First-principles data

r²SCAN predicts that Hf₃ZrO₈ in P1̄, no. 2 has a mean atomic volume of 11.1 Å³/atom.
r²SCAN predicts that K3Pb5ThF17 in P1 has a mean atomic volume of 16.4 Å³/atom.
HSE gives AgNbO₃ in R3c, no. 161 a calculated electronic band gap of 3.70 eV. Experiment gives AgNbO3 (phase not stated) a band gap of 2.8 eV (approximate).
r²SCAN+rVV10 predicts that Zr₂Co₂SnTe in I4̄2d, no. 122 (temperature: 300) has a lattice contribution to the thermal conductivity at room temperature, maximized over direction (Boltzmann equation, r2SCAN functional) of 20.40 W/m-K, a directionally averaged lattice thermal conductivity κl at room temperature for a monoisotopic composition (Peierls–Boltzmann equation, r2SCAN) of 20.77 W/m-K, a four-phonon scattering rate of heat-carrying phonons normalized to their total rate at room temperature (Boltzmann equation, r2SCAN functional) of 4.0 %, a cutoff MFP giving half of the total lattice thermal conductivity at room temperature by the BTE with the r2SCAN meta-GGA of 42.6 nm, a lattice thermal conductivity along the a axis at room temperature from the Boltzmann transport equation with r2SCAN of 20.40 W/m-K and a lattice thermal conductivity along the b axis at room temperature (BTE, r2SCAN) of 20.40 W/m-K.